DFT results

When tungsten(IV) telluride (WTe2) [No. 187] is calculated with r2SCAN+rVV10, the distance to the next valence band is 1.68 eV. When Cu4TiTe4 [No. 121] is calculated with r2SCAN, the distance to the next valence band is 0.00 eV. When C12H16NiS8 [No. 1] is calculated with r2SCAN+rVV10, the distance to the next valence band is 0.68 eV. When K3NdV2O8 [No. 11] is calculated with r2SCAN, the distance to the next valence band is 0.00 eV. When RbLa(SO4)2 [No. 13] is calculated with r2SCAN, the distance to the next valence band is 0.00 eV. When lunar caustic (AgNO3) [No. 161] is calculated with r2SCAN, the distance to the next valence band is 0.00 eV. We ran r2SCAN+rVV10 on C7H3NF2 [No. 2] and found that its distance to the next valence band is 0.10 eV. When hypodiboric acid (H4B2O4) [No. 14] is calculated with r2SCAN+rVV10, the distance to the next valence band is 0.00 eV. We ran r2SCAN on Cs4CdZnSn2 [No. 12] and found that its distance to the next valence band is 0.45 eV. When RbAuThS3 [No. 63] is calculated with r2SCAN+rVV10, the distance to the next valence band is 0.08 eV. When DyCo(CN)6 [P63/mmc] is calculated with r2SCAN, the distance to the next valence band is 0.00 eV. We ran r2SCAN+rVV10 on C4H4N4Cl2 [No. 14] and found that its distance to the next valence band is 0.00 eV. We ran r2SCAN+rVV10 on Na4ZnAs2 [R-3m] and found that its distance to the next valence band is 0.00 eV. We ran r2SCAN on Ba2CaWN4 [Fddd] and found that its distance to the next valence band is 0.00 eV. When Li2Ba2UN4 [No. 12] is calculated with r2SCAN, the distance to the next valence band is 0.33 eV. We ran r2SCAN on Er4(Te4O10)(SO4)4 [No. 2] and found that its distance to the next valence band is 0.02 eV. We ran r2SCAN+rVV10 on PbCdIn2Cl6 [No. 99] and found that its distance to the next valence band is 0.29 eV. We ran r2SCAN on K2SeS2O6 [No. 14] and found that its distance to the next valence band is 0.00 eV. We ran r2SCAN+rVV10 on C12H12BF2N3O [P-1] and found that its distance to the next valence band is 0.21 eV. We ran r2SCAN on K3WN3 [No. 63] and found that its distance to the next valence band is 0.00 eV. We ran r2SCAN+rVV10 on Rb2LiRhBr6 [No. 164] and found that its distance to the next valence band is 0.00 eV. We ran r2SCAN on RaZnO2 [No. 152] and found that its distance to the next valence band is 0.00 eV. We ran r2SCAN on RbNbSi3O9 [P-6c2] and found that its distance to the next valence band is 0.03 eV. When BiZnInS4 [Imma] is calculated with r2SCAN, the distance to the next valence band is 0.04 eV. We ran r2SCAN on wolframite-type gallium orthoniobate and found that its distance to the next valence band is 0.01 eV. We ran r2SCAN+rVV10 on CsLiSrCl4 [P21/m] and found that its distance to the next valence band is 0.02 eV. We ran r2SCAN on K4ThMo4O16 [No. 88] and found that its distance to the next valence band is 0.00 eV. When melilite-type Ba2CdGe2O7 is calculated with r2SCAN, the distance to the next valence band is 0.00 eV. When C18H10F2N2O4 [No. 2] is calculated with r2SCAN+rVV10, the distance to the next valence band is 0.36 eV. We ran r2SCAN+rVV10 on HgC4N3H5Cl2 [No. 11] and found that its distance to the next valence band is 0.00 eV. We ran r2SCAN+rVV10 on C18H12BrN5O [No. 2] and found that its distance to the next valence band is 0.03 eV. When Sr2Zn(SeO3)3 [No. 2] is calculated with r2SCAN, the distance to the next valence band is 0.13 eV.